Computed values

Formula, Symmetry, Case, Theory, Remark, "Formation energy relative to that of interstitial N next to a vacancy of Al, vacancy on the 2a Al site [eV]"
Os2Al3, "I4/mmm, tetragonal", "N at a vacancy of Os near Os on Al's site, replacing one 2a Al atom", PBEsol, not checked against measurements; it's magnetic in only some functionals, -0.95